According to PBE0-D3(BJ), the gas-phase reaction Si(CH2SiMe3)F3 → SiF3 + CH2SiMe3 has a Si-C bond distance to the departing ligand in the reactant complex of 1.817 Å, a total Wiberg-Mayer bond order to the dissociating ligand of 0.88, a relaxed bond stiffness (inverse compliance) of the bond being cleaved of 337 N/m, an atoms-in-molecules (AIM) charge on the leaving ligand in the reactant of -0.65 e and an unrelaxed electronic dissociation energy of 471 kJ/mol.
At the PBE0-D3(BJ) level, the gas-phase reaction Si(CF3)(OMe)3 → Si(OMe)3 + CF3 shows a Si-C bond distance to the departing ligand in the reactant complex of 1.930 Å, a total Wiberg-Mayer bond order to the dissociating ligand of 0.69, a relaxed bond stiffness (inverse compliance) of the bond being cleaved of 256 N/m, an atoms-in-molecules (AIM) charge on the leaving ligand in the reactant of -0.78 e and an unrelaxed electronic dissociation energy of 404 kJ/mol.
According to PBE0-D3(BJ), the gas-phase reaction SiMe3(OMe) → SiMe2(OMe) + Me has a Si-C bond distance to the departing ligand in the reactant complex of 1.871 Å, a total Wiberg-Mayer bond order to the dissociating ligand of 0.85, a relaxed bond stiffness (inverse compliance) of the bond being cleaved of 284 N/m, an atoms-in-molecules (AIM) charge on the leaving ligand in the reactant of -0.71 e and an unrelaxed electronic dissociation energy of 428 kJ/mol.